Calculated properties

Task: estimate the r2SCAN meta-GGA result for interstitial C paired with Mg substituting for Ru in Ru (P6_3/mmc) (separated by 2.11 Å, 4 host atoms adjacent to both, 5 Ru around C, 96-site supercell) (remark: not checked against measurements; the interaction reaches far, so further shells and periodic images may matter).
Answer: binding energy of the complex (positive if association is favoured) 0.378 eV

Task: estimate the HSE06-D3(BJ) on r2SCAN+rVV10 geometries result for the AbC BcA-stacked HfSSe/HfS2 heterobilayer with HfSSe on top, ordered S-Hf-Se from the bottom (anion positions in capital letters, lowest plane first, strained to remove the lattice mismatch) (remark: not checked against measurements).
Answer: potential step (top vacuum minus bottom vacuum) -31.8 mV

Q: What does DFT-LDA give for a parallel bilayer of CdCl2 on HfSe2 in AbC BcA stacking (sites lettered from the bottom, anions in capitals, strained to a common lattice) (remark: not checked against measurements)?
A: The relative stacking energy (AbC AbC taken as zero) is 12.05 meV per unit cell, the van der Waals gap (distance between facing atomic planes) is 3.001 Å, the potential step (top vacuum minus bottom vacuum) is 27.2 mV, the wavenumber of the rigid-layer shear mode is 12.0 cm-1 and the rigid-layer LBM frequency is 30.0 cm-1.

Q: What does PBEsol on HSE06 geometries give for Hf-site Ca in m-HfO2 (charge -1, spin 1/2, about C1 symmetry, nucleus: Hf with 7 O at 2.04 to 2.22 Å, 2.2 Å from the atom with the most spin) (remark: this charge is never the stable one; the isotropic part lacks core polarization)?
A: The isotropic hyperfine coupling constant of ¹⁷⁷Hf is -12.0 MHz and the ¹⁷⁷Hf dipolar HFC A_dip (A∥ = A_iso + 2A_dip) is -0.39 MHz.